| Formula | Symmetry | Method | Remark | Result |
|---|---|---|---|---|
| GaAl4P5 | I-4m2 | HLE16 | - | hole conductivity effective mass (directional harmonic mean) 0.388 m_0 |
| SrPb2S3 | P-3m1 | SCAN+rVV10 | - | hole conductivity effective mass (directional harmonic mean) 0.286 m_0 |
| In2Ga2STeSe2 | Pm | HSE06+D3(BJ) | - | hole conductivity effective mass (directional harmonic mean) 0.295 m_0; G_VRH 19.58 GPa; E_VRH 48.39 GPa; maximum zone-centre phonon frequency ω_max of the modelled cell 309.6 cm^-1; mixing enthalpy with respect to Pm In2Ga2SSe3 and Pm In2Ga2STe3 8.600 meV atom⁻¹; isotropic Poisson ratio (VRH) 0.236 |
| In3Ga2N5 | R3m | DFT-r2SCAN | doubtful: the gap is so narrow that the bands may be inverted | hole conductivity effective mass (directional harmonic mean) 0.136 m_0 |
| CsMgAgTe2 | I-4m2 | DFT (LDA) | - | hole conductivity effective mass (directional harmonic mean) 0.408 m_0 |
| BiGaO3 | Cm | r²SCAN+D3(BJ)-ATM | - | hole conductivity effective mass (directional harmonic mean) 0.921 m_0 |
| BeCdGe2P4 | I-4 | DFT (LDA) | - | hole conductivity effective mass (directional harmonic mean) 0.223 m_0 |
| Li2Sc2STe3 | C2 | r²SCAN+D3(BJ)-ATM | doubtful | hole conductivity effective mass (directional harmonic mean) 2.181 m_0 |
| Be2Zn3S4Te | R3m | DFT-PBEsol | - | hole conductivity effective mass (directional harmonic mean) 0.359 m_0; G_VRH 39.28 GPa; E_VRH 100.6 GPa; elastic modulus C11 131.2 GPa; elastic modulus C12 53.57 GPa |
| AgZnGaS3 | Cm | DFT-r2SCAN | doubtful | hole conductivity effective mass (directional harmonic mean) 1.141 m_0 |
| Sr2AuAs | R3m | DFT-r2SCAN | - | hole conductivity effective mass (directional harmonic mean) 1.351 m_0; total energy with respect to the Fm-3m structure 80.00 meV atom⁻¹ |
| MgZn5Te6 | P3m1 | DFT-r2SCAN | - | hole conductivity effective mass (directional harmonic mean) 0.303 m_0 |
| BaSrCdMoO6 | F-43m | LDA+U | doubtful | hole conductivity effective mass (directional harmonic mean) 0.658 m_0 |
| Th3Te3H3IBr2 | Cm | MS0 | - | hole conductivity effective mass (directional harmonic mean) 0.898 m_0 |
| BaCa2Mg6Sb6 | P-31m | MS0 | - | hole conductivity effective mass (directional harmonic mean) 0.256 m_0 |
| Ba2BN2H | R-3m | DFT-r2SCAN | - | hole conductivity effective mass (directional harmonic mean) 1.351 m_0 |